* (110)-oriented Ga₂GeS surface [No. 122], t_film = 7.9 Å: PBEsol electron affinity χ 4.01 eV
* ordered Ga₀.₅Al₁.₅BP₃ [No. 5], substitutional Si on the P site (next to 2 Al and 2 B), sublattice concentration 1/18: LDA (remark: doubtful: it includes the strain energy of another functional's geometry) substitution energy 1.69 eV
* ZrReSe4 [P-1]: vdW-DF3-opt1 N(E) within ~0.4 eV of EF 0.490 states/eV per atom
* CaSnCd₂O₄ [No. 25]: r2SCAN enthalpy of formation -1.66 eV/atom
* TaPt [Cmcm], (001) surface, 13.4 Å film: EAM (force field) surface energy 1.95 J/m2
* Mg₂CrAl₃S₈ [No. 166], neutral Mg-on-Al antisite, supercell size: 28 atoms: PBEsol net spin magnetic moment per cell 5 μB, maximum local spin moment 2.433 μB
* hexagonal LiO, substitutional Cr on the Li site (site 1 of 2), sublattice concentration 1/36: PBEsol net spin magnetic moment per cell 1 μB, maximum local spin moment 0.972 μB
* VO [P4/nmm], (100) surface, 4.2 Å film: PBEsol+DMFT maximum dynamically screened moment of a d shell in the paramagnetic state 0.480 μB, largest instantaneous d-shell moment m_inst 1.756 μB, m*/m_band 1.542
* SrCa2Al [P4mm], (110) surface, 5.4 Å film: HSE06 (remark: doubtful: it includes the strain energy of another functional's geometry) surface energy 0.50 J/m2
* ZnFePO₅ [No. 2], neutral Fe self-interstitial, supercell size: 32 atoms: HISS computed energy gap between occupied and unoccupied states 0.827 eV, net spin magnetic moment per cell 4 μB, maximum local spin moment 4.261 μB
* SrBiSe₂F, substitutional Ti on the Bi site in a sheet, sublattice concentration 1/4: LDA computed energy gap between occupied and unoccupied states 0.000 eV
* Sn₂TiTe₅Se [No. 8]: HSE06 computed bandgap energy 0.00 eV
* Ti₆NbMoCo₄ [No. 139]: AM05 atomic volume 13.8 Å3/atom
* (110)-oriented LaYInGa surface [No. 99], t_film = 13.0 Å: HSE06 computed bandgap energy 0.00 eV
* (100)-oriented NaBGeO₄ surface [No. 82], t_film = 7.2 Å: HSEsol+SOC computed bandgap energy 4.45 eV
* Ta₂WMo₂Si₃ [No. 15], substitutional Pb on the Ta site, sublattice concentration 1/8: PBEsol (remark: doubtful: the cell isn't fully relaxed) substitution energy 4.64 eV